DFT results

We ran scalar-relativistic LDA on the Si + Xe system (two neutral atoms in free space) (lowest-lying state found, central collision (b = 0), energy in the centre-of-mass frame) (remark: not checked against measurements) and found that its distance of closest approach at 1000 eV is 0.563 angstrom and its distance of closest approach at 3000 eV is 0.3774 angstrom.
We ran scalar-relativistic MP2 on the Rb + Tc system (two neutral atoms in free space) (lowest-lying state found, central collision (b = 0), energy in the centre-of-mass frame) (remark: not checked against measurements) and found that its distance of closest approach at 3 eV is 1.982 angstrom, its distance of closest approach at 10 eV is 1.682 angstrom, its distance of closest approach at 30 eV is 1.432 angstrom, its distance of closest approach at 100 eV is 1.149 angstrom, its distance of closest approach at 300 eV is 0.905 angstrom and its distance of closest approach at 1000 eV is 0.650 angstrom.
When an isolated pair of neutral V atoms (lowest electronic state found, head-on collision, by centre-of-mass energy) is calculated with scalar-relativistic MP2 (remark: not checked against measurements), the distance of closest approach at 100 eV is 0.871 angstrom, the distance of closest approach at 300 eV is 0.688 angstrom, the distance of closest approach at 1000 eV is 0.4999 angstrom and the distance of closest approach at 3000 eV is 0.3345 angstrom.
We ran scalar-relativistic Hartree-Fock on the Fe + Au system (two neutral atoms in free space) (lowest-lying state found, central collision (b = 0), energy in the centre-of-mass frame) (remark: not checked against measurements) and found that its distance of closest approach at 1000 eV is 0.652 angstrom and its distance of closest approach at 3000 eV is 0.4743 angstrom.
When the O + Na system (two neutral atoms in free space) (lowest-lying state found, central collision (b = 0), energy in the centre-of-mass frame) is calculated with scalar-relativistic CCSD(T) (remark: not checked against measurements), the distance of closest approach at 1 eV is 1.423 angstrom, the distance of closest approach at 3 eV is 1.340 angstrom, the distance of closest approach at 30 eV is 0.908 angstrom, the distance of closest approach at 100 eV is 0.649 angstrom, the distance of closest approach at 300 eV is 0.4652 angstrom and the distance of closest approach at 1000 eV is 0.2926 angstrom.
When the Pt + Pb system (two neutral atoms in free space) (lowest-lying state found, central collision (b = 0), energy in the centre-of-mass frame) is calculated with scalar-relativistic ωB97M-V (remark: not checked against measurements), the distance of closest approach at 300 eV is 1.057 angstrom, the distance of closest approach at 1000 eV is 0.802 angstrom and the distance of closest approach at 3000 eV is 0.602 angstrom.
We ran scalar-relativistic ωB97M-V on the V + Pt system (two neutral atoms in free space) (lowest-lying state found, central collision (b = 0), energy in the centre-of-mass frame) (remark: not checked against measurements) and found that its distance of closest approach at 300 eV is 0.856 angstrom, its distance of closest approach at 1000 eV is 0.640 angstrom and its distance of closest approach at 3000 eV is 0.4589 angstrom.
We ran scalar-relativistic MP2 on the Zn + Sr system (two neutral atoms in free space) (lowest-lying state found, central collision (b = 0), energy in the centre-of-mass frame) (remark: not checked against measurements) and found that its distance of closest approach at 1 eV is 2.641 angstrom, its distance of closest approach at 3 eV is 2.224 angstrom, its distance of closest approach at 100 eV is 1.057 angstrom, its distance of closest approach at 300 eV is 0.817 angstrom, its distance of closest approach at 1000 eV is 0.606 angstrom and its distance of closest approach at 3000 eV is 0.4216 angstrom.